Calculations on thermal ALD Rh on Rh(111), pulse sequence Rh(CH₂CHCH₂)₃ → HI → H₂ (doses: 10 Pa for 2 s then 100 Pa for 10 s then 100 Pa for 10 s, with 5 s purges) with a mean-field microkinetic model on r2SCAN+rVV10//rev-vdW-DF2 (worse than guessing on published processes) (remark: this model missed its lab check; the model has no sink for the precursor's carbon, so any that stays limits growth; the slab's lower magnetic state isn't used; self-limited growth) yield a net growth per cycle of rhodium at a deposition temperature of 100 °C of 0.51 atoms/nm², a net growth per cycle of rhodium at a deposition temperature of 200 °C of 1.3 atoms/nm², a net growth per cycle of rhodium at a deposition temperature of 300 °C of 1.3 atoms/nm² and a net growth per cycle of rhodium at a deposition temperature of 400 °C of 1.3 atoms/nm². With a mean-field microkinetic model on RPBE//rev-vdW-DF2 (worse than guessing on published processes), we obtain for thermal ALD of RhSi on Si-terminated MnP-type RhSi(011) (axes b < a < c) from Rh(Me-amd)(CO)2, then SiH4, then H2 (doses: 10 Pa for 2 s then 100 Pa for 10 s then 100 Pa for 10 s, with 5 s purges, Me-amd: N,N'-dimethylacetamidinate) (remark: this model missed its lab check; growth from the precursor alone may be false; the precursor already loosens a ligand as it lands; the model has no sink for the precursor's carbon, so any that stays limits growth; unlimited, CVD-like growth from an endless supply of gas, with solid C favoured) a net growth per cycle of rhodium at a deposition temperature of 300 °C of 72 atoms/nm², a net growth per cycle of silicon at a deposition temperature of 300 °C of 94 atoms/nm², a net growth per cycle of rhodium at a deposition temperature of 400 °C of 3000 atoms/nm² and a net growth per cycle of silicon at a deposition temperature of 400 °C of 3000 atoms/nm².